Task: estimate the r2SCAN, for the best-conducting or the mean polarisation result for BaMg3Zn2 (P6/mmm).
Answer: lowest plasmon energy for the electric field along the most conductive direction or averaged over directions 10.06 eV

Task: estimate the r²SCAN result for NaAl<sub>2</sub>TaN<sub>4</sub> (R-3m, No. 166).
Answer: crystallographic density D<sub>x</sub> 5.71 g/cm³, decomposition energy (negative if stable) 123 meV atom⁻¹ and cohesive energy 5.67 eV atom⁻¹

As measured, NaNbO3 (Pbcm) has a band gap of 3.28 eV (approximate).
Task: estimate the r2SCAN+rVV10 result for NaNbO<sub>3</sub> (R3m, No. 160).
Answer: calculated band gap 2.79 eV

Q: What does HSE06+D3 give for alpha-MnS (Fm-3m)?
A: The calculated band gap is 2.75 eV.

Q: What does HSE give for Li<sub>2</sub>SbO(PO<sub>4</sub>) (P4/ncc, No. 130)?
A: The calculated smallest valence-to-conduction band separation at the same k-point is 5.11 eV.

Task: estimate the r2SCAN+rVV10 result for KNaAl<sub>2</sub>S<sub>4</sub> (I-4, No. 82).
Answer: min ω<sub>opt</sub>(Γ) 82 cm^-1, ω<sub>max</sub>(Γ) with LO–TO splitting 526 cm^-1 and average frequency ω<sub>avg</sub> of the polar lattice vibrations 122 cm^-1

Task: estimate the r²SCAN result for CsV<sub>3</sub>O<sub>6</sub>(SeO<sub>3</sub>)(TeO<sub>3</sub>) (P6<sub>3</sub>, No. 173).
Answer: magnetic moment 0.00 μB/atom

Q: What does r²SCAN give for TlHCO<sub>2</sub> (Pnna, No. 52)?
A: The static dielectric constant ε<sub>0</sub> is 12.4.